Crystal; Symmetry; System; Method; Remark; Surface energy σ [J m⁻²]
Pd₆ZnSi; #139; (100) surface, 8.1 Å film; r²SCAN; -; 1.4
Ni₄Al; #74; (100) surface, 7.6 Å film; PET-OMat-S (machine-learned potential); -; 2.0
NbIrIn; P-62m; (10-10) surface, 20.0 Å film; r²SCAN; -; 2.0
Y₆AlSb₂; #189; (101̄0) surface, 21.2 Å film; HSEsol; doubtful: it includes the strain energy of another functional's geometry; 0.9
YFeGe₂; #166; (112̄0) surface, 4.0 Å film; GGA-PBEsol; not the ground state; 1.5
KAuCl₂; #194; (112̄0) surface, 12.4 Å film; r²SCAN; -; 0.1
PdAuCu3; C2/c; (001) surface, 8.7 Å film; r²SCAN; -; 1.4
Pt2Pd2Ni5; C2/m; (100) surface, 10.4 Å film; r²SCAN; -; 2.2
Pt2Ni3; I4/mmm; (110) surface, 5.7 Å film; PET-OMat-S (machine-learned potential); -; 2.1
BaPdAs; #187; (112̄0) surface, 6.5 Å film; TM; doubtful: it includes the strain energy of another functional's geometry; 1.0
V₃Ru; #63; (001) surface, 6.3 Å film; r²SCAN+SOC; -; 3.1
TaNi₃; #166; (0001) surface, 12.8 Å film; HSE; doubtful: it includes the strain energy of another functional's geometry; 2.4
PdAl₄Si; #141; (110) surface, 6.3 Å film; r²SCAN; -; 1.1
ScZrGe; #129; (001) surface, 22.5 Å film; r²SCAN; -; 1.0
LaRhGe; #109; (110) surface, 4.6 Å film; HSE; doubtful: it includes the strain energy of another functional's geometry; 1.1
Mn₃Sn₂; #166; (101̄1) surface, 17.8 Å film; GGA-PBEsol; "not the ground state; doubtful: the cells may be in different spin or electronic states, so their differences needn't come from the stated change"; 1.3
TiPdZn₂; #216; (110) surface, 4.3 Å film; HSE; doubtful: it includes the strain energy of another functional's geometry; 1.5
SrGeF₆; #225; (110) surface, 11.9 Å film; r²SCAN; -; 0.6
Zr2ZnAl; Amm2; (010) surface, 10.1 Å film; HSE; doubtful: it includes the strain energy of another functional's geometry; 1.8
Ir3Cu4Al3; P2/m; (100) surface, 11.3 Å film; r²SCAN; -; 1.9
Zr2Ti2CN3; R3m; (11-20) surface, 6.3 Å film; WC; doubtful: it includes the strain energy of another functional's geometry; 3.1
Ti₂TaRu₃; #65; (100) surface, 8.7 Å film; GGA-PBEsol; -; 2.6
La₃Y₂Au₃; #71; (010) surface, 8.0 Å film; optPBE-vdW; doubtful: it includes the strain energy of another functional's geometry; 0.9
Ti₃Ni₂Si₄; #12; (001) surface, 20.4 Å film; DFT-LDA; doubtful: it includes the strain energy of another functional's geometry; 1.8
In₃Ga₂As₄Sb; #8; (010) surface, 4.2 Å film; PET-OMat-S (machine-learned potential); -; 0.4
In2Au2Sn; P21/m; (010) surface, 9.4 Å film; PET-OMAD-S (machine-learned potential); -; 0.7
ZrPd₂O₆; #162; (112̄0) surface, 7.6 Å film; GGA-PBEsol; -; 1.7
ZrTa5Mo6; Immm; (001) surface, 13.6 Å film; EAM (force field); -; 2.2
SrGa₂Si₂; #164; (112̄0) surface, 4.2 Å film; DFT-LDA; doubtful: it includes the strain energy of another functional's geometry; 0.9
Bi2InSbTe6; Imm2; (010) surface, 9.5 Å film; MACE-MPA-0 (machine-learned potential); doubtful: the cells may differ in a second way, such as a distortion that only some of them made, so their differences needn't come from the stated change; 0.2
TiMoAl₂; #44; (100) surface, 12.2 Å film; r²SCAN; -; 2.2
In₂Ga₃P₄As; #8; (010) surface, 8.0 Å film; r²SCAN+SOC; doubtful: it includes the strain energy of another functional's geometry; 0.7